DFT results

## MnCd3 in P4/mmm
BLYP results
net spin moment: 0.00 μB/atom

## CdCl2-type NiCl2, +2% equibiaxial strain in (0001), other strain components zero
LDA (VWN) results
net spin moment: 0.67 μB/atom

## Co3Au in Pm-3m, uniaxial strain ε = +4.5% along [111]
PBEsol results
net spin moment: 1.33 μB/atom

## Sr2RuSnO6 in I4/m, -0.8% equibiaxial strain in (001)
PBEsol results
net spin moment: 0.20 μB/atom